Calculated properties

We ran transition-state theory on r2SCAN+rVV10 on the reaction aniline → C6H6N* + H* (by C-H scission) on bare iridium(111) (supercell area 1.02 nm², p$_{gas}$ = 10 Pa) (remark: this method missed its lab check on sticking probabilities; with estimated vibrations) and found that its log10 of the forward prefactor in s⁻¹ at 250 °C, with the adsorbed state as the initial state is 14.6 and its log10 k$_{fwd}$ (k$_{fwd}$ in s⁻¹, adsorbed reactant) at 250 °C is 2.8.
When a Si dangling bond (backed by three Si) near the interface of HfO2/SiO2 on Si(001) (model 2) (0.6 Å deep in Si, interface 4, bottom Si(001)/SiO$_2$ interface) is calculated with HISS (remark: one site in one model; the same calculation in HSE06 failed its lab check), the Fermi energy relative to the Si VBM at which charge states 0 and -1 are equally stable is 1.17 eV.
We ran r2SCAN+rVV10 with HSE06 band edges on interstitial O in GeAsSe (Pnna) (remark: a lower state may be missing; a further charge may be stable) and found that its highest stable charge state is 0.00 e and its lower end of the stable charge-state range is -2 e.
We ran r2SCAN+rVV10 on the reaction Ru(EtCp)2 → C14H17Ru* + H* (by C-H scission; Ru(EtCp)2 = bis(ethylcyclopentadienyl)ruthenium) at a full inhibitor layer of trichloro(propyl)silane (bound by Si(nPr)Cl3 → SiC3H7Cl* + 2 Cl*; 1.3 per nm²) on bare ruthenium(0001) (cell footprint 1.57 nm²) (remark: not checked against measurements; from a constrained structure, not a true saddle; the inhibitors move aside, over an unknown barrier) and found that its transition-state level, with the zero of energy at the separated reactants is -0.91 eV, its E$_a$ from the adsorbed state is 0.82 eV and its shift of the transition-state energy by the inhibitor, inhibited less uninhibited surface, each at its best site is 1.38 eV.
When Al/F co-substituted rutile TiO$_2$ (1 Ti-site Al and 1 O-site F per 8 f.u.) (lowest-energy config. found, (110) film strained to match MoO$_2$, s.g. P1, ideal rutile axes a ≤ b) is calculated with GGA-PBEsol (remark: not checked against measurements; the cell is polar, so this may be a frozen ferroelectric's response; undoped rutile TiO2 comes out much too soft; includes local shifts around the defects), the polarization estimated from nominal ionic charges is 11.0 μC/cm2.
When the reaction Al(acac)Cl* → Al(acac)* + Cl* on Al/Ir-terminated IrAl(110) (acac: acetylacetonate) is calculated with r2SCAN+rVV10//rev-vdW-DF2 (remark: the same calculation in rev-vdW-DF2 missed its lab check), the energy barrier for the surface reaction from the adsorbed initial state is 0.87 eV.
When C on O's site next to interstitial F in monoclinic HfO2 (P21/c) (charge 0, spin 1/2, on the O site with 3 Hf at a mean 2.08 Å, about C1 symmetry, nucleus: Hf with 7 O at 2.09 to 2.27 Å and 1 C at 2.21 Å, 2.21 Å from the atom with the most spin) is calculated with HSE (remark: a lower, rearranged state exists; the isotropic part lacks core polarization), the isotropic hyperfine coupling constant of ¹⁷⁷Hf is -16.1 MHz and the axial part (A∥ − A$_{iso}$)/2 of the ¹⁷⁷Hf hyperfine tensor is 0.47 MHz.
When the reaction HfCp(NMe2)3 → C11H22HfN3* + H* (by C-H scission; HfCp(NMe2)3 = (cyclopentadienyl)tris(dimethylamido)hafnium) at a full inhibitor layer of pyridine (bound by pyridine → C5H4N* + ½ H2; 4.7 per nm²) on bare copper(111) (supercell area 1.48 nm², p$_{gas}$ = 10 Pa) is calculated with transition-state theory on optB88-vdW//r2SCAN+rVV10 (remark: not checked against measurements; a product has no bond to the surface, and might desorb; assumes that the H is carried off; the inhibitors move aside, over an unknown barrier; with estimated vibrations), the log10 of the net turnover frequency in s⁻¹ at 150 °C, neglecting competing reactions is -25.2, the log10 of the net turnover frequency in s⁻¹ at 250 °C, neglecting competing reactions is -20.9 and the log10 of the net turnover frequency in s⁻¹ at 350 °C, neglecting competing reactions is -17.9.
When the ligand transfer F* + AlCl(CH3)2 → CH3* + AlFCl(CH3), which hands CH3 to a top Al atom (originally bonded to 5 F) on amorphous AlF$_3$ model (simulation cell with a 1.39 nm² cross-section parallel to the surface) is calculated with transition-state theory on RPBE//r2SCAN+rVV10 (remark: r2SCAN+rVV10 missed its lab check on barriers; a higher saddle may lie on the way; one site of one small amorphous model; the barrier may be largely the molecule's release from another site; the products lie above the transition state), the log10(k/s⁻¹) from the adsorbed state at 150 °C is -1.5, the log10(k/s⁻¹) from the adsorbed state at 250 °C is 1.2 and the log10(k/s⁻¹) from the adsorbed state at 350 °C is 3.1.
We ran PBE0-D3(BJ)//ωB97X-D3(BJ) on the RuCl2⁺ + H + 2e⁻ channel in electron ionization of gaseous RuHCl2 (remark: not checked against measurements) and found that its 0 K thermochemical threshold energy is 11.89 eV.
We ran RPBE//r2SCAN+rVV10 on the reaction P2(g) → P2* (adsorption of a growth species) on clean Si(001)-2x1, As top layer (cell cross-section 2.36 nm² parallel to the surface) (remark: not checked against measurements) and found that its adsorption energy E(surface + adsorbate) − E(surface) − E(free adsorbate) is 0.24 eV.
When the reaction GaCl3* + PMe3(g) → GaCl3(PMe3)* at a top Ga atom (originally bonded to 3 O) on clean β-Ga$_2$O$_3$(010) surface (simulation cell with a 1.37 nm² cross-section parallel to the surface) is calculated with HSE06-D3(BJ)//r2SCAN+rVV10 (remark: not checked against measurements; a state may be metastable; the surface is metastable, as it has a lower form), the reaction energy of the ligand's uptake is -1.13 eV.